Cd4Hg2S3Se3 (Cm) was studied in DFT (PBEsol), where its Debye temperature from elastic wave velocities equals 178.9 K and its m_h* (harmonic average over directions) equals 0.132 m_0.

Within DFT (PBEsol), TiAu4Al (No. 65) is found to have a Debye temperature from elastic wave velocities of 240.3 K.

CdAlAsO (No. 29) was studied in PBEsol0, where its Debye temperature from elastic wave velocities equals 298.2 K.

Within DFT (PBEsol), ordered Hf2Nb2Al0.5In0.5 (No. 65) is found to have a Debye temperature from elastic wave velocities of 268.8 K.